First-principles data

compound & symmetry & system & method & remark & result \\
\hline
LaIrPtSi2 & P4/nmm, no. 129 & - & BLYP & - & density of states within about 0.2 eV of the Fermi energy 0.350 states/eV per atom \\
C7H5FO2 & P21, no. 4 & - & rVV10 & - & enthalpy of formation -0.43 eV atom⁻¹ \\
C10H24Cu2N4O8 & P-1, no. 2 & under 4 GPa & r2SCAN+D3(BJ) & not the ground state; doubtful: two programs disagree under rVV10 & reciprocal of the direction-averaged inverse hole effective mass 2.503 m_0; largest atomic spin magnetic moment 0.642 Bohr magnetons \\
LaPdCuCd & R3m, no. 160 & using the LaPdCuZn cell parameters & HISS+SOC & - & computed band gap Eg 0.00 eV \\
LuGe3 & Cmcm, no. 63 & using the TiGe3 cell parameters & GGA-PBEsol & - & elastic-constant Debye temperature TD 367.2 K \\
Mo3Rh2Cu3 & R32 & - & HISS & - & computed band gap Eg 0.00 eV \\
Mo4Cr3WMn4Ga4 & P-43m, no. 215 & using the Mo4Cr3WMn4Al4 cell parameters & GGA-PBEsol & - & magnetization M 0.49 Bohr magnetons per atom \\
Ag2O3 & Fdd2, no. 43 & [010], [001] shear strain component = +2.25% & GGA-PBEsol & - & E(ε) − E(0) 0.976 meV/atom; shearing stress (τ) 1.124 GPa \\
hexagonal Gd2O2S & - & biaxial ε∥ = +1.5%, (11-20) plane & CHGNet 0.3.0 (machine-learned potential) & - & E(ε) − E(0) 3.199 meV/atom; mean in-plane stress σ∥ (positive = tensile) 1.879 GPa \\
Ti3Cu5 & P4/mmm, no. 123 & - & EAM (force field) & doubtful: it relaxed to a cell whose proportions differ from the given one's by over 8% & wavenumber of the lowest-lying optical phonon at the Brillouin zone centre (negative if imaginary) 91.81 cm^-1 \\
ScAlCl6 & - & 2D sheet, under an in-plane biaxial strain of +3% & LDA & - & me* 1.53 m_0 \\
Hf2Zr2N3 & R3m & -1.6% uniaxial strain along [0001] & r²SCAN & - & lattice parameter along the a axis 3.220 Å; c-axis lattice parameter 31.32 Å; density 10.30 g cm⁻³; average nearest-neighbour interatomic distance 2.253 Å; minimum first-shell distance around N 2.212 Å; longest N–X distance (X = first-shell neighbor) 2.298 Å \\
RhNi3Cu4 & I4/mmm, no. 139 & under 10 GPa & r²SCAN & - & density of states within about 0.2 eV of the Fermi energy 1.132 states/eV per atom; spin polarization near the Fermi level -68.56 %; largest atomic spin magnetic moment 0.664 Bohr magnetons \\
Pt4AgPdGe2 & Cm & - & OFR2 & - & density of states within about 0.2 eV of the Fermi energy 0.378 states/eV per atom \\
Ti5Cu3Al2 & P3m1, no. 156 & - & PET-OMat-S (machine-learned potential) & - & average volume per atom 15.4 Å^3/atom \\
CaMgFeGa2 & P4/mmm & - & r²SCAN & not the ground state; doubtful & density of states within about 0.2 eV of the Fermi energy 0.366 states/eV per atom \\